| Compound | Functional | Remark | Reaction enthalpy change, ΔH_rxn (298 K) [kJ mol⁻¹] |
|---|---|---|---|
| gas-phase reaction Ti(OMe)3(OiPr) → TiH(OMe)3 + Me2CO | ωB97M(2)//PBE0-D3(BJ) | not checked against measurements | 198.9 |